| compound | system | method | remark | result |
|---|---|---|---|---|
| amorphous InGaZnO_x (In/Ga/Zn molar ratio 4/1/1) | In atom (bonded to 5 O at 2.06 to 2.33 Å), pristine structure from quench run 7 | DFT-r2SCAN | such values missed their lab check, which had only other elements; a learned potential made the glass | C_Q (e²qQ/h) of ¹¹⁵In -200 MHz; electric field gradient asymmetry parameter 0.77 |
| Ta(110) with a terrace F density of 0.8 per nm² | etch step *TaF2 + *F → TaF3(g) (the Ta is an adatom, and takes F from the terrace), 1.23 nm^2 surface supercell | rev-vdW-DF2//r2SCAN+rVV10 | not checked against measurements; a structure isn't fully relaxed | reaction energy including product desorption 4.02 eV; desorption energy (E$_{des}$) of the gas-phase product 3.27 eV; desorption energy of the gaseous product from its lowest adsorbed form found 3.47 eV |
| monoclinic HfO$_2$ | niobium at the hafnium position neighboring nitrogen at the oxygen position, charge -1, spin 1/2, on the O site with 4 Hf at a mean 2.20 Å, about C1 symmetry, nucleus: Hf with 6 O at 2.06 to 2.25 Å and 1 N at 2.12 Å, 3.34 Å from the atom with the most spin, mean of 2 alike | DD-PBE0 on HSE06 geometries | - | Voronoi spin population of the atom 0.008 electrons |
| neutral Si–O bond hydrolysis in Si(OSiH$_3$)$_2$(OH)–OH (SiO$_2$ cluster model) in water | 3 additional explicit water molecules, pure water, associative mechanism | PBE0-D3(BJ)/SMD//B3LYP-D4 | this method missed its lab check; the change with temperature is unreliable | decadic logarithm of the Eyring–Polanyi rate per bond in s⁻¹ at 80 °C in neat water -1.5; decadic logarithm of the Eyring–Polanyi rate per bond in s⁻¹ at 160 °C in neat water -0.7 |
| initially bare ZrN(100), after replacing 7.2 N per nm² by 3 F each | reaction N(surface) + 3/2 F2(g) → 3 F(surface) + 1/2 N2(g), 0.84 nm² cell | rev-vdW-DF2//r2SCAN+rVV10 | not checked against measurements; a rebuilt layer, which a real surface needn't reach | mean reaction energy between zero coverage and this coverage -10.80 eV |
| α-cristobalite SiO2(101) with 4.9 single silanols per nm² | gain peak (mostly the O-H stretch of weakly hydrogen-bonded OH bonded to Hf and Si) in the infrared difference spectrum (after less before, reacting groups only, field normal to the surface, 20 cm-1 line width) of the step B-O-H* + Hf(NMe2)4 → B-O-Hf(NMe2)3* + HNMe2 (earlier: BCl3 binds at O-H and loses Cl as HCl, then H2O replaces the grafted group's Cl with OH, releasing HCl (twice)), 1.6 nm² cell | r2SCAN+rVV10 | such values missed their lab check in r2SCAN+rVV10; the product may have lower forms | harmonic frequency 3583 cm^-1 |
| atomic Cl adsorbed on PtSi(011) (indexed with b < a < c, Si termination) pre-dosed to 5.1 Cl per nm² | cell cross-section 1.58 nm^2 | r2SCAN+rVV10//rev-vdW-DF2 | the same calculation in rev-vdW-DF2 missed its lab check on clean surfaces; the surface itself rearranges; the layer rearranges into a higher form than its reference, and a lower one may exist | E$_{ads}$ (negative if bound) -2.42 eV; change in adsorption energy relative to the clean surface (positive = weaker binding) 1.58 eV |
| Si0.5Ge0.5(100)-(2×1), with one F on each dimer atom | etch step F2(g) → F (on a further Si and a further Ge) + F (on a further Si), with the surface's Si-Ge parted (the first reaction of F2 near the Si-Ge dimer bond of (*GeF)(*Si)2SiF), near the site: one Ge that starts bonded to F at 1.75, Si at 2.40, Si at 2.47 and Ge at 2.44 Å, 1.22 nm² cell | HSE06-D3(BJ)//r2SCAN+rVV10 | its k-points omit Γ, so the gap may be too wide; one random arrangement of the alloy | calculated electronic gap of the starting thin slab model, counting surface states 1.82 eV; E$_{HOMO}$ − E$_{vac}$ of the slab before reaction -7.38 eV; E$_{LUMO}$ (slab, before reaction, vs. vacuum) -5.55 eV; calculated transition-state bandgap of the thin slab with surface states 1.30 eV; calculated thin-slab band gap including surface states with the products adsorbed 1.77 eV |
| a shorted capacitor of polar (Pca21) HfO2 (001) between W(110) electrodes | 8 cation planes thick, bcc W strained to fit the film, abrupt single-domain model, polarization counted from cubic fluorite, with 1 O removed for each outermost cation at its top interface, at the top electrode | PBEsol with a finer k-mesh on r2SCAN+rVV10 geometries | the same calculation in r2SCAN+rVV10 missed its lab check; includes any change in the interface's bonding | ΔΦ$_B$ for electrons (P away from electrode − P toward electrode) 0.88 eV |
| cubic GaP | manganese at the gallium position, charge 0, spin 2, about C3v symmetry, nucleus: Ga with 4 P at 2.33 to 2.36 Å, 3.9 Å from the atom with the most spin, mean of 6 alike | r2SCAN on HSE06 geometries | - | Voronoi spin population of the atom 0.015 electrons |
| free-standing (111) slab of polar orthorhombic (Pca21) ZrO$_2$ with 6 cation layers | P ∥ c, 1×2 supercell of area 92 Å², 2 OH⁻/H⁺ adsorbate pairs on the +/− polar faces, 2 Al on Zr sites plus 1 V_O, dopants in the first cation layer at the − face | r2SCAN on r2SCAN+rVV10 geometries | the same calculation in r2SCAN+rVV10 missed its lab check; includes a lasting rearrangement of the host | segregation energy E$_{seg}$ relative to the slab centre (negative = favourable) -1.087 eV per Al |
| Si-Si bond oxidation in an aqueous medium with HO$_2$⁻ as the oxidant (silicon represented by a SiH(SiH$_3$)$_2$-SiH$_3$ cluster) | 1 M etchant, 2 extra explicit solvent waters, competing path to the lowest found, oxidation in multiple steps | ωB97M-V/C-PCM//B3LYP-D4 | this method missed its lab check | free energy of activation ΔG$_{act}$ (25 °C, max. rise from reactants or any prior minimum) 50.5 kJ mol⁻¹ |